DFT results

Crystal  Symmetry  System  Functional  Remark  Result
wurtzite BeO  P63mc  vacancy of O, charge 0, atom: O with 4 Be at 1.64 to 1.66 Å, 2.7 Å from the defect  PBEsol ΔSCF on r²SCAN geometries  such values missed their lab check  O 1s XPS chemical shift relative to the defect-free host -0.07 eV
Mo(110) (clean surface)  -  O atom (bonded to H and C, and to Mo of the surface) of intact adsorbed BuOH, coverage 0.89 per nm²  r²SCAN ΔSCF on r²SCAN+rVV10 geometries  not checked against measurements  core-level O 1s binding-energy shift (relative to O bonded to H and C in gaseous BuOH, after adding the adsorbate-free surface's work function) -0.50 eV; initial-state part of the O 1s shift (relative to O bonded to H and C in gaseous BuOH, after adding the adsorbate-free surface's work function) 2.71 eV; final-state (screening) part of the O 1s shift (relative to O bonded to H and C in gaseous BuOH, after adding the adsorbate-free surface's work function) -3.21 eV
SiO2 on 4H-SiC(1-100)  -  O atom (bonded to 1 H at 0.98 Å and 1 Si at 1.61 Å with an angle of 109°; bonded to the added H; 1.3 Å into the amorphous SiO2 from the interface) at interstitial H (charge -1; 0.6 Å into the amorphous SiO2 from the interface) in a stack  HSE06 ΔSCF  atoms' shifts narrowly missed their lab check; one small model of the interface; the H stays a proton, with its electrons on the stack's own atoms  O 1s BE shift vs. the same atom without the defect -1.18 eV
surface-hydroxylated m-HfO2(-111) (2.3 OH_t and 2.3 OH_br per nm²)  -  O atom (bonded to C and Hf; accepting an H bond from O) of intact adsorbed Hf(OMe)4, coverage 0.76 per nm²  PBEsol ΔSCF on r²SCAN+rVV10 geometries  not checked against measurements; a bond of the surface opens  binding-energy shift ΔEb of the O 1s photoemission peak, with O attached to C and Hf in gaseous hafnium(IV) methoxide as the reference -0.87 eV
amorphous Al2O3 with 7.2 OH per nm²  -  O atom (bonded to C, and to Al of the surface) of intact adsorbed butanal, coverage 0.90 per nm²  HSE06 ΔSCF on r²SCAN+rVV10 geometries  not checked against measurements; one small patch, and a learned potential made the glass; the surface is metastable, as it has a lower form; less sure, as electrons probably drifted into a level that the hole pulls down  core-level O 1s binding-energy shift (relative to O bonded to C in gaseous butanal) 0.60 eV
amorphous In-Ga-Zn-O (In:Ga:Zn = 1:3:6)  -  O atom (neighbours Zn at 1.86 Å (which has 3 O), Ga at 1.90 Å (4 O), Zn at 1.99 Å (4 O), Zn at 2.07 Å (3 O); 2.73 Å from the defect) at an O vacancy holding one H (charge +1; as H on metal; the missing O was bonded to 1 Ga and 2 Zn; nearest metals Ga at 1.8 Å, Zn at 1.9 Å, Zn at 2.3 Å, Zn at 2.6 Å and Ga at 3.3 Å)  r²SCAN ΔSCF  not checked against measurements; a learned potential made the glass; without the cell's charged background, about 0.2 eV higher per unit of positive charge  O 1s core-level shift (CLS) from the mean O binding energy in the pristine film 0.89 eV
(001)Si/SiO2 structure  -  O atom (bonded to 1 P at 1.61 Å and 1 Si at 1.62 Å with an angle of 143°; bonded to the added P; 4.2 Å into the amorphous SiO2 from the interface) at a Si dangling bond (backed by three O) with P in place of the Si (charge 0; 3.1 Å into the amorphous SiO2 from the interface) in a stack  r²SCAN ΔSCF on HSE06 geometries  atoms' shifts narrowly missed their lab check; one small model of the interface  O 1s BE shift vs. the same atom without the defect 0.08 eV
a-InGaZnO4 (cooling rate 270 K/ps)  -  O atom (of a hydroxyl; neighbours Ga at 1.94 Å (which has 5 O), Zn at 2.05 Å (5 O); H at 0.967 Å; 0.97 Å from the defect) at interstitial H (charge -1; as a hydroxyl; nearest metals Zn at 2.4 Å, Ga at 2.4 Å, Ga at 2.8 Å, Ga at 3.4 Å and Ga at 3.6 Å)  r²SCAN ΔSCF  a learned potential made the glass; metals trap two of the electrons, and in HSE06 such forms are almost never as stable as charge +1; includes a lasting rearrangement of the glass; without the cell's charged background, about 0.2 eV higher per unit of positive charge  O 1s core-level shift (CLS) from the mean O binding energy in the pristine film 0.99 eV
amorphous Ga-Zn oxide (Ga:Zn = 2:1)  -  O atom (neighbours Ga at 1.85 Å (which has 4 O), Ga at 1.87 Å (3 O), Zn at 2.17 Å (6 O); 2.92 Å from the defect) at an O vacancy (charge 0; the missing O was bonded to 2 Ga and 1 Zn; nearest metals Ga at 1.5 Å, Ga at 1.7 Å, Zn at 2.2 Å, Ga at 3.2 Å and Ga at 3.3 Å)  HSE06 ΔSCF on r²SCAN geometries  not checked against measurements; a learned potential made the glass  O 1s core-level shift (CLS) from the mean O binding energy in the pristine film -0.58 eV
amorphous In-Ga-Zn-O (In:Ga:Zn = 3:1:2)  -  O atom (of a hydroxyl; neighbours In at 2.12 Å (which has 5 O), In at 2.14 Å (5 O); H at 0.981 Å; 0.98 Å from the defect) at interstitial H (charge +1; as a hydroxyl; nearest metals In at 2.6 Å, In at 2.7 Å, In at 2.7 Å, Zn at 2.9 Å and Ga at 3.0 Å)  r²SCAN ΔSCF  a learned potential made the glass; the structure isn't a minimum in HSE06; without the cell's charged background, about 0.2 eV higher per unit of positive charge  O 1s core-level shift (CLS) from the mean O binding energy in the pristine film 1.43 eV
amorphous In-Ga-Zn-O (In:Ga:Zn = 10:1:1)  -  O atom (neighbours Ga at 1.89 Å (which has 4 O), In at 2.14 Å (5 O), In at 2.26 Å (5 O), Zn at 2.28 Å (4 O); 2.5 Å from the defect) at an O vacancy holding one H (charge +1; as H on metal; the missing O was bonded to 2 In, 1 Ga and 1 Zn; nearest metals In at 2.1 Å, Zn at 2.2 Å, In at 2.2 Å, Ga at 2.4 Å and In at 3.6 Å)  r²SCAN ΔSCF  not checked against measurements; a learned potential made the glass; without the cell's charged background, about 0.2 eV higher per unit of positive charge  O 1s core-level shift (CLS) from the mean O binding energy in the pristine film 0.78 eV
am-In2O3  -  O atom (neighbours In at 2.12 Å (which has 6 O), In at 2.19 Å (6 O), In at 2.22 Å (6 O), In at 2.30 Å (6 O); 2.67 Å from the defect) at interstitial H (charge -1; as H on metal; nearest metals In at 1.8 Å, In at 2.0 Å, In at 2.2 Å, In at 3.0 Å and In at 3.4 Å)  r²SCAN ΔSCF  not checked against measurements; a learned potential made the glass; usually not the lowest form at this charge; includes a lasting rearrangement of the glass; without the cell's charged background, about 0.2 eV higher per unit of positive charge  O 1s core-level shift (CLS) from the mean O binding energy in the pristine film -0.17 eV
amorphous In-Ga-Zn-O (In:Ga:Zn = 2:2:1)  -  O atom (of a hydroxyl; neighbours Ga at 2.07 Å (which has 5 O), In at 2.27 Å (5 O), In at 2.35 Å (6 O); H at 0.969 Å; 0.97 Å from the defect) at interstitial H (charge -1; as a hydroxyl; nearest metals Ga at 2.4 Å, In at 2.6 Å, In at 2.7 Å, In at 3.2 Å and In at 3.2 Å)  HSE06 ΔSCF on r²SCAN geometries  a learned potential made the glass; metals trap two of the electrons, and in HSE06 such forms are almost never as stable as charge +1; includes a lasting rearrangement of the glass; without the cell's charged background, about 0.2 eV higher per unit of positive charge  O 1s core-level shift (CLS) from the mean O binding energy in the pristine film 0.87 eV
amorphous In-Ga-Zn oxide (In:Ga:Zn = 1:1:2)  -  O atom (neighbours Ga at 1.82 Å (which has 4 O), Zn at 1.92 Å (4 O), Zn at 1.95 Å (3 O); 3.47 Å from the defect) at an O vacancy (charge 0; the missing O was bonded to 2 In and 2 Zn; nearest metals Zn at 1.7 Å, In at 2.2 Å, In at 2.6 Å, Zn at 3.0 Å and Ga at 3.1 Å)  LAK ΔSCF on r²SCAN geometries  not checked against measurements; a learned potential made the glass  O 1s core-level shift (CLS) from the mean O binding energy in the pristine film -0.62 eV
bilayer of a-Al2O3 on top of a-InGa3Zn2O8  -  O atom (bonded to 1 W at 1.88 Å, 1 Ga at 1.94 Å and 1 Zn at 1.96 Å; bonded to the added W; 1.8 Å into the amorphous InGa3Zn2O8 from the interface) at W on Ga's site with added H (charge +4; 2.8 Å into the amorphous InGa3Zn2O8 from the interface) in a stack  PBEsol ΔSCF on HSE06 geometries  atoms' shifts narrowly missed their lab check; one small model of the interface; includes a wider rearrangement of the stack; a lower structure may be missing  O 1s BE shift vs. the same atom without the defect 1.40 eV; initial-state contribution to the O 1s core-level shift relative to the same atom without the defect 1.54 eV; final-state component of the O 1s CLS vs. the same atom in the defect-free cell -0.14 eV
hydroxylated monoclinic ZrO2(-111), with 4.5 bridging OH per nm²  -  O atom (in C5H9O2; bonded to C, and to Zr of the surface; accepting an H bond from O; one of 2 alike) of reacted tBuCOOH (split into C5H9O2 (on Zr) and H (on O)), coverage 0.75 per nm²  PBEsol ΔSCF on r²SCAN+rVV10 geometries  not checked against measurements; other products may be lower  core-level O 1s binding-energy shift (relative to O bonded to C in gaseous tBuCOOH) -1.36 eV
amorphous In-Ga-Zn-O (In:Ga:Zn = 4:1:1)  -  O atom (neighbours Ga at 1.87 Å (which has 5 O), In at 2.10 Å (6 O), In at 2.10 Å (5 O); 2.39 Å from the defect) at an O vacancy (charge +2; the missing O was bonded to 3 In and 1 Zn; nearest metals In at 2.4 Å, In at 2.4 Å, In at 2.5 Å, Zn at 2.5 Å and Zn at 3.2 Å)  HSE06 ΔSCF on r²SCAN geometries  not checked against measurements; a learned potential made the glass; without the cell's charged background, about 0.2 eV higher per unit of positive charge  O 1s core-level shift (CLS) from the mean O binding energy in the pristine film 0.63 eV
a-SiO2 (4.1 Si-CH3/nm²)  -  O atom (in C5H8O2; bonded to C, and to Si of the surface) of reacted acetylacetone (enol) (turned into C6H11O2 (with CH3 from the slab, on Si)), coverage 0.69 per nm²  r²SCAN ΔSCF on r²SCAN+rVV10 geometries  not checked against measurements; one small patch, and a learned potential made the glass; other products may be lower  O 1s XPS chemical shift from O bound to C in gas-phase acetylacetone (Hacac) 0.34 eV; initial-state part of the O 1s shift (relative to O bonded to C in gaseous Hacac) 0.69 eV; final-state (screening) part of the O 1s shift (relative to O bonded to C in gaseous Hacac) -0.35 eV
Hf0.5Zr0.5O2 (orthorhombic) between two W(001) contacts  -  O atom (bonded to 1 W at 2.00 Å and 3 Zr at 2.12 to 2.44 Å; 1.9 Å into the orthorhombic Hf0.5Zr0.5O2 from the electrode's outer plane that the polarization points away from) in a stack  LAK ΔSCF on r²SCAN geometries  atoms' shifts narrowly missed their lab check; one small model of the interface; the shift's zero is unsure by a few tenths of an eV  O 1s core-level shift relative to the mean binding energy in orthorhombic Hf0.5Zr0.5O2 3 to 5.5 Å from the metal -0.43 eV
bare RuAl(110)  -  O atom (bonded to C and Si, and to Al of the surface; one of 2 alike) of intact adsorbed Si(OEt)4, coverage 1.00 per nm²  RPBE ΔSCF on r²SCAN+rVV10 geometries  not checked against measurements; at best metastable, as a reacted form is lower  core-level O 1s binding-energy shift (relative to O bonded to C and Si in gaseous Si(OEt)4, after adding the adsorbate-free surface's work function) -1.38 eV
rutile GeO2  P42/mnm  F on O's site next to a vacancy of O, charge +1, atom: O with 3 Ge at 1.78 to 1.88 Å, 3.9 Å from the defect  HSE06 ΔSCF on r²SCAN geometries  such values missed their lab check  O 1s XPS chemical shift relative to the defect-free host 0.80 eV
fully H-covered 4H-SiC(0001) (one adatom on each surface Si site)  -  O atom (in OH; bonded to H, and to Si of the surface; donating an H bond to O) of reacted O3 (split into OH (with H from the slab, on Si) and HO2 (with H from the slab, on Si)), coverage 1.02 per nm²  PBEsol ΔSCF on r²SCAN+rVV10 geometries  not checked against measurements; other products may be lower  O 1s core-level shift with respect to O bound to another O in gaseous O3 -4.87 eV
a-In-Ga-O (cation ratio In:Ga = 2:1)  -  O atom (of those within 4 Å) whose 1s level changes most at interstitial H (charge -1)  LAK ΔSCF on r²SCAN geometries  not checked against measurements; a learned potential made the glass; without the cell's charged background, about 0.2 eV higher per unit of positive charge; some sites include a lasting rearrangement of the glass; most sites probably have a lower form  mean O 1s core-level binding-energy shift over 8 sites (relative to the O mean in the defect-free film) -0.42 eV; O 1s chemical shift with respect to the average O 1s binding energy in the defect-free film, lowest of 8 sites -0.90 eV; O 1s core-level binding energy shift relative to the O average in the defect-free film (maximum over 8 sites) 0.07 eV
amorphous In-Ga-Zn-O (In:Ga:Zn = 2:1:1)  -  O atom (of those within 4 Å) whose 1s level changes most at an O vacancy (charge +2)  LAK ΔSCF on r²SCAN geometries  not checked against measurements; a learned potential made the glass; without the cell's charged background, about 0.2 eV higher per unit of positive charge; some sites aren't minima in HSE06; some sites include a lasting rearrangement of the glass  ΔEB(O 1s) relative to the O average in the defect-free film (mean of the 5 sites coordinated to 1 In, 1 Ga and 1 Zn) 0.33 eV